First-principles data

Compound  Space group  System  Theory  Result  experimental value
ilmenite LiNbO3  -  under +1.5% shear between [1-100] and [11-20]  HISS  computed smallest direct gap 6.411 eV; energy relative to the unstrained cell 0.478 meV/atom; shear stress 0.923 GPa  unstrained LiNbO3 (R3c): smallest direct gap 3.9 eV (single crystal, 298 K, direct transition)
monoclinic AlLi2S2Se2Y  C2, no. 5  -  r2SCAN0  computed smallest direct gap 4.907 eV  -